Calculated properties

Calculations on V₃TiO₄ in P4̄m2 with r2SCAN yield an E_f of -2.27 eV/atom.
With r2SCAN, we obtain for Sn5Ge3O12 in R-3 a bulk modulus K of 34 GPa.
With r2SCAN, we obtain for Zn₁₉S₁₈(100) in P4̄m2 a surface energy per unit area of 0.52 J m-2.
With HSE06, we obtain for InNaK₂Sb₂ in Ibam a computed smallest direct band-gap energy Eg,dir of 1.21 eV.
Calculations on Si₂CN₄ in Aea2 with HSE06 yield a computed smallest direct band-gap energy Eg,dir of 5.82 eV.
With r2SCAN+U, we obtain for calcium ferrite (CaFe₂O₄) a modulus of rigidity (G) of 96 GPa and a Young's modulus of elasticity of 245 GPa.
Calculations on Ti₂ZrPb₃O₁₂ in P2/c with DD-RSH-CAM with spin-orbit coupling yield a computed DD-RSH-CAM direct–fundamental gap difference Eg,dir − Eg of 0.00 eV.
With PBEsol, we obtain for Re₄ScSi₂ in P4₂/mnm a computed electronic band gap of 0.00 eV.
With r2SCAN, we obtain for La2MnHfW6O24 in P1 an E_f of -2.67 eV/atom.
Calculations on the (0001) surface plane of chromium dinitride (CrN₂) in P6₃/mmc (without spin polarization) with r2SCAN yield a surface energy per unit area of 3.23 J m-2.
With r2SCAN, we obtain for Mn₇RbGe₂ in Cmcm a mass density of 4.97 g/cm³, a cohesive energy Ec of 3.17 eV/atom and a N(EF) of 0.448 per eV per atom.
With r2SCAN+U, we obtain for magnesium metavanadate (MgV₂O₆) in Pbcn an E_f of -2.54 eV/atom. Measurements on MgV2O6 (C2/m) find a formation enthalpy of -526.19 kcal/mol, or -2.5353 eV/atom (298 K).
Calculations on ZnCuHf₂Ge₂ in Immm with r2SCAN yield an E_f of -0.53 eV/atom.
Calculations on the (141) surface of Hf3Ge in I-4 with r2SCAN yield a surface energy per unit area of 2.01 J m-2.
Calculations on Al₂HgCu₂Te₅ in C222 with r2SCAN+rVV10 yield an E_f of -0.34 eV/atom.
With r2SCAN+rVV10, we obtain for Cs7AsTe2 in P63/mmc a modulus of rigidity (G) of 4 GPa and a Young's modulus of elasticity of 12 GPa.
Calculations on the (100) surface of Mo4NiPt3 in Pmmn with r2SCAN yield a work function φ of 5.04 eV.
With derived from HSE06, and from the study of a defect (r2SCAN, against HSE06's band edges, with one trapped carrier's self-interaction removed), and from the study of a defect (r2SCAN, against HSE06's band edges), we obtain for interstitial H in ilmenite-type MgGeO3 in R-3 a defect formation energy of hydrogen in the +1 charge state at the hydrogen donor transition level of 3.00 eV.
With r2SCAN, we obtain for Pt₂CoFe in I4/mmm an E_f of -0.29 eV/atom.
With r2SCAN, we obtain for ZnBeSi₂As₄ in I4̄ a bulk modulus K of 80 GPa.
With r2SCAN+rVV10, we obtain for SnCu₄SiTe₆ in P1 a total magnetic moment per atom of 0.00 μB per atom.
With r2SCAN, we obtain for Th₃La₂O(201) in C2/m a work function φ of 3.01 eV.
Calculations on Hg₁₀PbGe₄Te₂₀ in I4̄ with r2SCAN+rVV10 yield a total magnetic moment per atom of 0.00 μB per atom.
With r2SCAN, we obtain for Ga₃Ta in P6/mmm a N(EF) of 0.351 per eV per atom.
With HSE06, we obtain for Al₂Li₃H₉ in P6₃/m a computed electronic band gap of 4.41 eV.
Calculations on Ca₁₅RhO₃₂ in C2 with HSE06 yield a computed smallest direct band-gap energy Eg,dir of 2.64 eV.
With r2SCAN, we obtain for WP3 in Pnma an E_f of -0.24 eV/atom.
With r2SCAN, we obtain for GaZn₂₃Ni₃₄KGe₅ in Cmmm an average volume per atom of 11.9 Å3/atom.
Calculations on PaLiO₃ in I4₁/amd with r2SCAN+rVV10 yield a mass density of 8.45 g/cm³, an energy relative to the most stable decomposition products of -34 meV atom⁻¹ and a cohesive energy Ec of 6.85 eV/atom.
With RPA, on RPBE's structures, we obtain for Zn₃Pt(111) in Pm3̄m (sites: 1) a ΔE_H* (RPA) of -0.18 eV.
Calculations on AlTi2O5 in Cmcm with r2SCAN yield a computed electronic band gap of 0.00 eV.
With r2SCAN, we obtain for Zr3Pd3Sb4 in I-43d an average volume per atom of 20.9 Å3/atom.